| compound | symmetry | system | theory | average outward displacement of the defect's nearest neighbors [Å] | largest atomic shift in the host crystal [Å] |
|---|---|---|---|---|---|
| Sr2GaAl2Ge | Pmm2 | neutral Al vacancy (next to 2 Ga and 1 Ge), 24-atom cell | DFT-PBEsol | -0.090 | 0.116 |